DFT (r2SCAN) run on amorphous In-Ga-Zn oxide (In:Ga:Zn = 3:1:2), O atom (bonded to 2 In and 1 Ga; 3.56 Å from the defect) at an O vacancy (charge 0; the missing O was bonded to 4 In; nearest metals In at 1.7 Å, In at 2.1 Å, In at 2.2 Å, In at 2.4 Å and Ga at 3.4 Å) (remark: not checked against measurements; a learned potential made the glass; includes a lasting rearrangement of the glass; with the core hole its sign may differ) finished: initial-state O 1s binding-energy shift (relative to its element's mean in the defect-free film) = -0.49 eV, initial-state O 1s binding-energy shift (relative to the same atom without the defect) = -0.11 eV
DFT (r2SCAN) run on amorphous In-Ga-Zn oxide (In:Ga:Zn = 1:2:1), O atom (bonded to 2 In and 2 Zn; 3.80 Å from the defect) at interstitial H (charge -1; as a hydroxyl; nearest metals Ga at 2.5 Å, Ga at 2.6 Å, Ga at 2.6 Å, Ga at 2.6 Å and In at 2.6 Å) (remark: not checked against measurements; a learned potential made the glass; metals trap two of the electrons, and in HSE06 such forms are almost never as stable as charge +1; without the cell's charged background, about 0.2 eV higher per unit of positive charge; with the core hole its sign may differ) finished: initial-state O 1s binding-energy shift (relative to its element's mean in the defect-free film) = 0.03 eV, initial-state O 1s binding-energy shift (relative to the same atom without the defect) = -0.18 eV